Computed values

At the optB88-vdW//rev-vdW-DF2 level, the reaction Hf(N(CH3)2)(NH2)(Cp)* → Hf(N(CH3)2)(Cp)* + NH2* on Hf/N-terminated HfN(100) (remark: this method puts whole depositions too far uphill) shows a reaction energy at infinite separation of the adsorbed species of 0.48 eV.

At the optB88-vdW//rev-vdW-DF2 level, the dissociation step *Ru(C2H4)Cl3 → *RuCl3 + *C2H4 on the (110) facet of RuAl terminated by both Al and Ru (remark: this method puts whole depositions too far uphill) shows a reaction energy at infinite separation of the adsorbed species of 0.22 eV.

According to r2SCAN+rVV10//rev-vdW-DF2, the reaction Al(CH3CH(CH2)CH3)(acac)* → Al(acac)* + CH3CH(CH2)CH3* on Al-terminated NiAl(100) (acac: acetylacetonate) (remark: this method puts whole depositions too far uphill) has a reaction energy at infinite separation of the adsorbed species of 0.57 eV.

At the optB88-vdW//rev-vdW-DF2 level, the surface reaction Ir(cyclo[CCHCHCHCH])_ads → Ir_ads + cyclo[CCHCHCHCH]_ads on Ir(100) (remark: this method puts whole depositions too far uphill; an adsorbate's ring lies on the surface, and has nearly left its metal) shows a reaction energy at infinite separation of the adsorbed species of 0.17 eV.

According to r2SCAN+rVV10, the reaction NH2* + H* → NH* + H2(g) (elimination from an adsorbed fragment; the group's H leaves with the other site's H) at two bonded surface atoms (Al-NH2 and N-H) on otherwise clean AlN(10-10) (1.23 nm² cell) (remark: not checked against measurements; the initial surface has a lower form; the surface rearranged as it relaxed) has a reaction energy to separated products at the most favorable site found of 3.94 eV.

At the RPBE//r2SCAN+rVV10 level, the etch step *WOF + *F → WOF2(g) (the W is an adatom, and takes F from the terrace) on F-covered W(110) (0.9 F atoms per nm² on the terrace) (1.13 nm² cell) (remark: not checked against measurements) shows an energy change of the surface reaction up to the adsorbed products, without desorption of 0.27 eV.

According to optB88-vdW//rev-vdW-DF2, the reaction Ru(dmpd)2* + H* → Ru(dmpd)* + Hdmpd* on Ru(10-11) (Hdmpd: 2,4-dimethyl-1,3-pentadiene, dmpd: 2,4-dimethylpentadienyl) (remark: this method puts whole depositions too far uphill) has a reaction energy at infinite separation of the adsorbed species of -3.22 eV.

At the optB88-vdW//rev-vdW-DF2 level, the reaction Ni(tmeda)Cl2* → Ni(CH3N(CH2)CH2CH2N(CH3)CH3)Cl2* + H* on Al-terminated Ni2Al3(10-11) (tmeda: tetramethylethylenediamine) (remark: this method puts whole depositions too far uphill) shows a reaction energy at infinite separation of the adsorbed species of -0.32 eV.

At the rev-vdW-DF2//r2SCAN+rVV10 level, the ligand transfer O* + POCl3 → O-POCl2* + Cl*, which hands Cl to a top In atom (originally bonded to 5 O) on clean (111) surface of bixbyite In2O3 (1.78 nm² cell) (remark: not checked against measurements; the ligand ends on another atom) shows an energy change from the separated reactants to the product of -2.57 eV and an energy of reaction at the most stable site found, referenced to the separated reactants of -2.90 eV.

According to RPBE//r2SCAN+rVV10, the etch step *OH + *OH → *O + H2O(g) (H2O forming from OH and a neighbouring OH; once the site has reacted with 2 HBr) on unpassivated IrO2(110) surface (1.20 nm² cell) (remark: not checked against measurements; a structure isn't fully relaxed; its electronic state is in doubt; the initial surface may have a lower form) has a ΔE_rxn (to separated products) of 2.54 eV.

At the HSE06-D3(BJ)//r2SCAN+rVV10 with a ωB97M-V cluster correction level, the etch step (*Si)SiF3 + *Ge-F → *Si-*Ge + SiF4(g), where the two that stay were already bonded before the step (SiF4 leaving, with a neighbour's F; once the site has reacted with 2 F2) on (2×1) Si0.5Ge0.5(100) with one fluorine atom chemisorbed on each atom of the surface dimers (at the Si that starts bonded to F at 1.56, F at 1.58, F at 1.60 and Si at 2.33 Å, whose 2.33 Å bond breaks, 1.22 nm² cell) (remark: r2SCAN+rVV10 missed its lab check on desorption; may include the relief of strain in an etched pit; one random arrangement of the alloy) shows a reaction energy ΔE with the products at infinite separation of -0.14 eV.

At the r2SCAN+rVV10//rev-vdW-DF2 level, the surface reaction CH2CHC_ads → CHCHC_ads + H_ads on single-crystal Rh(100) (remark: not checked against measurements) shows a reaction energy at infinite separation of the adsorbed species of 0.07 eV.

According to rev-vdW-DF2, the reaction Al(CH3CH(CH2)CH3)(acac)* → Al(acac)* + CH3CH(CH2)CH3* on Al/Cu-terminated η2-CuAl(001) (axes b < c < a) (acac: acetylacetonate) (remark: this method puts whole depositions too far uphill) has a reaction energy at infinite separation of the adsorbed species of 0.50 eV.

At the RPBE//r2SCAN+rVV10 level, the reaction SH* → S* + H* (decomposition of an adsorbed fragment; the group's H moves to a surface As atom that is bonded to its site) at two bonded surface atoms (Ga-SH and As-H) on otherwise clean GaAs(110) (1.35 nm² cell) (remark: not checked against measurements) shows an energy of reaction of 1.20 eV and an energy of reaction to the product, lowest-energy site found of 0.76 eV.

According to r2SCAN+rVV10//rev-vdW-DF2, the reaction hfac* → CF2C(O)CHC(CF3)O* + F* on Al/Cu-terminated θ-CuAl2(101) (hfac: hexafluoroacetylacetonate) (remark: not checked against measurements; the surface itself rearranges) has a reaction energy at infinite separation of the adsorbed species of -1.19 eV.

According to RPBE//rev-vdW-DF2, the reaction Ta(CH3O)(NH2)* + H* → Ta(NH2)* + CH3OH* on N-terminated ε-TaN(10-11) (remark: this method puts whole depositions too far uphill) has a reaction energy at infinite separation of the adsorbed species of 2.13 eV.